1. Nb2NiB3 in Fmmm: r²SCAN unscreened plasma energy of free electrons 3.11 eV, least unscreened plasma energy over polarisations 2.88 eV, lowest plasmon 20.77 eV, sunlight absorbed by an opaque piece 46 %, daylight through a 10 nm film 22 %, width of hyperbolic range 0.00 eV